Calculated properties

Calculations on C on O's site next to Ga on Hf's site in HfZrO4 [Pc] (polar orthorhombic phase, Hf and Zr in alternate (001) planes, charge 0, spin 1/2, on the O site with 2 Hf and 1 Zr at a mean 2.11 Å, about C1 symmetry, nucleus: Zr with 7 O at 2.03 to 2.83 Å and 1 C at 2.31 Å, 2.31 Å from the atom with the most spin) with HSE06 (remark: this charge is never the stable one; the isotropic part is numerically unsure by about 3 MHz; the isotropic part lacks core polarization) yield a ⁹¹Zr hyperfine interaction tensor eigenvalue closest to zero of 11.4 MHz, a zirconium-91 principal hyperfine coupling (intermediate in magnitude) of 12.8 MHz and a ⁹¹Zr hyperfine interaction tensor eigenvalue of greatest magnitude of 13.7 MHz. Calculations on Sc substituting for Zr neighboring an O vacancy (Sc_Zr–V_O) in m-ZrO2 (charge +2, spin 1/2, on the O site with 3 Zr at a mean 2.09 Å, about C1 symmetry, nucleus: Zr with 7 O at 2.03 to 2.27 Å, 2.22 Å from the atom with the most spin) with HSE06 (remark: the isotropic part is numerically unsure by about 3 MHz; the isotropic part lacks core polarization) yield a ⁹¹Zr hyperfine interaction tensor eigenvalue closest to zero of 5.81 MHz, a zirconium-91 principal hyperfine coupling (intermediate in magnitude) of 6.85 MHz and a ⁹¹Zr hyperfine interaction tensor eigenvalue of greatest magnitude of 7.54 MHz.